Calculated properties

hexagonal AsSeCl (P6₃mc)
functional: HSE06+D3(BJ)
remark: doubtful: it includes the strain energy of another functional's geometry
formation energy: -0.36 eV/atom

tetragonal HgAgLiBr₄ (I4̄)
functional: SCAN+rVV10
formation energy: -0.94 eV/atom

rhombohedral Ge₂HfTiO₆ (R3m)
functional: GGA-PBEsol
formation energy: -2.39 eV/atom

tetragonal CuCoTi₂ (P4mm)
functional: r2SCAN+rVV10
remark: doubtful: it includes the strain energy of another functional's geometry
formation energy: -0.12 eV/atom